Within r2SCAN meta-GGA, the (V_Si + P_Si) complex in zircon-type hafnium silicate (remark: P_Si–v_Si(-3) may not be converged; P_Si–v_Si can rearrange into a lower defect) is found to have a metastable (2-/3-) thermodynamic transition level above the valence band edge of 1.94 eV.
The (010) surface of brownmillerite Sr2In2O5 in Ima2 (ending in half a plane of O over O) was studied in r2SCAN meta-GGA, where its surface energy γ equals 1.20 J m⁻².
The (110) surface of Mg3Ti2Al18 in Fd-3m (ending in 1.5 Al (out of 5 Al) over half a plane of MgTi, 2 Al, 3.5 Al (out of 5 Al) and Mg2TiAl4) was studied in r2SCAN meta-GGA, where its outward shift δz of outer Al atoms with respect to mid-slab equals -0.26 Å.
The H_i defect in β-indium monoselenide in P6_3/mmc was studied in r²SCAN+rVV10 with HSE06 band edges, where its spectral width of the emission at T = 300 K (e⁻ capture, initial q = 0) equals 0.30 eV.
The As_S defect in ScAsS3 in Pnma (4c lattice site at (0.3, 0.25, 0.21) in reduced coordinates) was studied in DD-RSH-CAM, where its (+/0) thermodynamic transition level above the valence band edge equals 0.92 eV, its (+/0) thermodynamic transition level below the conduction band edge equals 0.89 eV, its (0/-) thermodynamic transition level above the valence band edge equals 1.21 eV and its (0/-) thermodynamic transition level below the conduction band edge equals 0.60 eV.
Within r2SCAN meta-GGA, a (110)-oriented Ni2Zn3Ge surface in Fd-3m (top layer NiZn2, then Ge) is found to have a work function Φ of 4.45 eV.
Within r²SCAN with HSE06 band edges, Ge vacancy in Hg2Ge2AsP3 in C2 (in the growth that favours it most) is found to have a formation energy at the VBM for charge state +2 of 1.22 eV, a formation energy at the VBM for charge state 0 of 1.10 eV, a formation energy at the VBM for charge state -1 of 2.18 eV and a formation energy at the VBM for charge state -2 of 2.89 eV.
Within r2SCAN meta-GGA, a (103)-oriented neodymium oxychloride surface in P4/nmm (top layer Cl, then NdO) (remark: 4f levels left out) is found to have an occupied surface-state energy relative to the VBM of 0.27 eV, an E_CBM − ESS (lowest unoccupied surface state) of 0.32 eV and a mean tensile surface stress (τ11 + τ22)/2 of 1.1 N/m.